Computed values

Formula  Symmetry  Theory  Remark  ΔE_mix vs. R-3m Sr2CaP2O8 and R-3m Sr2CaAs2O8 [meV/atom]
Sr2CaAsPO8  R3m  DFT (LDA)  doubtful: it includes the strain energy of another functional's geometry  9.486